We ran r2SCAN meta-GGA on an O atom (bonded to 1 Ga and 2 Zn at 1.85 to 1.97 Å) in amorphous InGaZnO4 of low density (5.53 g/cm³) (defect-free, quenched sample 3) (remark: such values missed their lab check; a learned potential made the glass) and found that its quadrupole coupling C_Q of ¹⁷O is 4.89 MHz and its field-gradient asymmetry η is 0.26. When MoOCl4 adsorbate on TiN(111) capped with a saturated NH layer in place of the next N layer (1.08 intact molecules per nm²) is calculated with r2SCAN+rVV10 (remark: an idealized termination), the shortest hydrogen bond (N-H···Cl, from the surface's H to the acceptor) is 2.46 Å, the largest change in Mo-Cl bond length on adsorption is 0.078 Å and the largest change in Mo-O bond length on adsorption is -0.007 Å. When polar o-ZrO2 with 9.38% of the cations replaced by Ce (zero pressure, one Zr29Ce3O64 SQS) is calculated with HSE06 hybrid DFT (remark: not checked against measurements), the calculated band gap (counting any defect levels) is 4.1 eV. We ran HISS on an O vacancy near the interface of amorphous HfO2 on amorphous InGa3Zn2O8 (6.3 Å into the amorphous InGa3Zn2O8 from interface 1, at a site bonded to 2 Ga + 1 In) (remark: one site in one model; a metastable level in HSE06; the glass itself may hold the carrier; a nearby site is lower; a lower state of another sort isn't counted; a lower structure may be missing; the same calculation in HSE06 missed its lab check) and found that its transition level above valence band of amorphous InGa3Zn2O8 (+2/+1) is 3.27 eV. We ran r2SCAN + a Boltzmann size-effect model on orthorhombic TaB (tantalum monoboride) (No. 63) (single-crystalline, (111) top surface, I ∥ [10-1], specularity parameter p = 0 at all surfaces) (remark: not checked against measurements; its bulk resistivity comes from a calculation that missed its lab check) and found that its square-wire resistivity at 295 K (5 nm wide) is 40.1 μΩ cm, its square-wire resistivity at 295 K (10 nm wide) is 25.1 μΩ cm and its square-wire resistivity at 295 K (20 nm wide) is 17.3 μΩ cm. We ran PBEsol ΔSCF on r2SCAN+rVV10 geometries on a surface Al atom (bonded to F and 3 O; 1.6 Å below the adsorbate-free surface's top heavy atom) beside intact adsorbed H2S on F/a-Al2O3 at 7.2 F atoms nm⁻² (adsorption density 0.90 nm⁻²) (remark: its lab check passed, but had no case like this; one small patch, and a learned potential made the glass; the surface is metastable, as it has a lower form; a bond of the surface opens) and found that its core-level Al 2p3/2 binding-energy shift (relative to the substrate's own line) is -0.13 eV. When the reaction La* + 3 Hhfac(g) → La vacancy holding 3 H + La(hfac)3(g) at a top La atom (originally bonded to 6 O) on clean (0001)-oriented surface of La2O3 in the hexagonal phase (1.20 nm² surface cell) is calculated with rev-vdW-DF2//r2SCAN+rVV10 (remark: r2SCAN+rVV10 missed its lab check on which materials etch), the overall reaction energy per atom removed is -2.16 eV. We ran HSE06-D3(BJ)//r2SCAN+rVV10 on the reaction Ni* + 2 Cl* + 2 HCOOH(g) → Ni vacancy + Ni(HCOO)2(g) + 2 HCl(g) at a top Ni atom (originally bonded to 5 Cl) on (10-14)-oriented NiCl2 surface (1.44 nm² surface cell) (remark: r2SCAN+rVV10 missed its lab check on which materials etch; another spin state is close in energy) and found that its overall reaction energy per atom removed is 3.75 eV. When substitutional Ti at the Ni site 0.7 Å below the Si-terminated NiSi2(111) surface is calculated with rev-vdW-DF2 (remark: this method missed its lab check on pure metals; reference state: a whole plane shifted sideways, so it may depend on the slab's size), the segregation energy (from the like site 3.8 Å deep, negative if this site is favored) is -0.76 eV. We ran PBE0-D3(BJ)//ωB97X-D3(BJ) on gaseous GeH(OMe) (name: hydrido(methoxo)germanium) (remark: not checked against measurements) and found that its vertical ionization energy is 9.23 eV, its adiabatic ionization energy is 8.67 eV, its vertical electron affinity is 0.48 eV, its adiabatic electron affinity is 0.69 eV and its anion vertical detachment energy is 0.82 eV. We ran r2SCAN meta-GGA on a complex of fluorine at an interstitial site and a substitutional nitrogen dopant in Si (silicon) (charge 0, C1 but nearly Cs symmetry, local vibrational mode: the highest of 3, mainly a stretch of Si-F) and found that its share of the mode's kinetic energy (on the defect's F) is 0.64, its share of the mode's kinetic energy (on a Si 1.61 Å from the defect's F) is 0.33, its share of the mode's kinetic energy (on the defect's N) is 0.02 and its angle of the motion from a ⟨111⟩ direction (for the defect's F) is 5 degrees. We ran DFT (PBEsol) on manganese at an interstitial site in cubic C (carbon) (No. 227) (defect charge of +1) (remark: from a small supercell, whose images affect the defect strongly; rough, as a distortion around the defect is nearly unstable) and found that its stretching force constant between Mn and C (the nearest C) is 23.1 eV/Å², its stretching force constant between Mn and C (the 2nd to 4th nearest C) is 24.0 eV/Å², its stretching force constant between Mn and C (the 5th to 7th nearest C) is 15.0 eV/Å² and its stretching force constant between Mn and C (the 8th to 10th nearest C) is 14.1 eV/Å².